Task: estimate the r²SCAN+rVV10 result for a surface O atom (bonded to 4 Mg, and to Ti of the adsorbate; 0.5 Å above the adsorbate-free surface's top heavy atom) beside intact adsorbed TiCl4 on clean (100)-oriented MgO surface (coverage 0.71 per nm²) (remark: a bond of the surface opens).
Answer: bond length O-Mg 2.31 Å and bond length O-Ti (to the adsorbate) 1.77 Å